| crystal | symmetry | lab value | theory | energy of formation [eV per atom] |
|---|---|---|---|---|
| cubic nickel diphosphide | - | NiP2 (C2/c): formation enthalpy -30.9 kcal/mol (298 K) | r2SCAN | -0.42 |
| calcium zirconate (CaZrO3) | No. 161 | CaZrO3 (Pnma): formation enthalpy -1766.9 kJ/mol (298 K) | MS-B86bl | -3.22 |